First-principles data

We ran DFT (PBEsol) on Ag$_2$Al$_{15}$Co$_3$Ni (Cm) and found that its avg. distance from Ni to its 6 NNs is 2.619 Å and its avg. distance from Ag to its 6 NNs is 2.669 Å.